DFT results

With GGA-PBEsol, we obtain for InZr2B (space group No. 194) (+3% shear strain between [11-20] and [1-100]) a density of states within about 0.2 eV of the Fermi energy of 0.726 states/eV per atom, a strain energy of 3.377 meV atom⁻¹ and a shear stress of 1.826 GPa.

With r2SCAN meta-GGA, we obtain for α-WP2 (+3% shear strain between [010] and [001]) a density of states within about 0.2 eV of the Fermi energy of 0.261 states/eV per atom, a strain energy of 3.377 meV atom⁻¹ and a shear stress of 2.427 GPa.

Calculations on In2KCP (space group No. 99) with r2SCAN meta-GGA (remark: doubtful) yield a density of states within about 0.2 eV of the Fermi energy of 0.111 states/eV per atom.

With GGA-PBEsol, we obtain for CdAg2 (space group No. 139) (-0.75% biaxial strain in the (001) plane) a density of states within about 0.2 eV of the Fermi energy of 0.285 states/eV per atom, a strain energy of 0.846 meV atom⁻¹ and a mean in-plane stress σ_∥ (positive = tensile) of -0.785 GPa.